Calculated properties

crystal	space group	case	functional	remark	isotropic component of the phosphorus-31 hyperfine tensor [MHz]	axial hyperfine parameter b of phosphorus-31 (with A∥ = a + 2b) [MHz]
zincblende gallium(III) phosphide	F-43m	Ti$_{Ga}$, charge 0, spin 1/2, about D2 symmetry, nucleus: P with 4 Ga at 2.36 Å, 5.95 Å from the atom with the most spin, mean of 4 alike	hybrid DFT (HSE06)	the isotropic part lacks core polarization	1.88	0.21